| Compound | Case | Functional | Remark | Valence band maximum below the vacuum level [eV] |
|---|---|---|---|---|
| Sb2Se2Te | sheet | r2SCAN+D4 | doubtful | 5.04 |
| InSbSeTe2 | 2D form | PBE+D3(BJ) | doubtful | 5.33 |
| InGaSeTe | sheet, two layers, parallel, Te over In | LDA | doubtful | 5.64 |
| ScSbSe2Te | 2D form, two layers, parallel, Te over Se | HSE06 | doubtful | 3.87 |
| tungsten disulphide (WS2) | 2D form, two layers, turned 180°, S over a hollow | LDA | - | 5.56 |
| copper iodide (CuI) | 2D form, two layers, parallel, I over Cu | HSE03 | - | 5.41 |
| platinum(IV) oxide (PtO2) | 2D form, two layers, parallel, O over a deeper O | PBE | - | 6.92 |
| ordered In0.5Ga0.5Te | 2D form, two layers, parallel, Te over Te | PBEsol+D3 | doubtful | 5.17 |